formula	space group	functional	result
La2NiGa	Amm2	r²SCAN	magnetic moment 0.00 μ_B/atom
BaOs2AsP	P4/mmm	r²SCAN	volumetric mass density 9.90 g/cc; decomposition energy ΔEd (compound minus competing phases) 72 meV/atom; cohesive energy (E_coh) 5.55 eV/atom; density of states at the Fermi level 0.40 per eV per atom
PbZrMo2S6	P6_3/m	r²SCAN	magnetic moment 0.00 μ_B/atom
LaCo2B2C	I4/mmm	r²SCAN	mean atomic volume 11.7 A^3/atom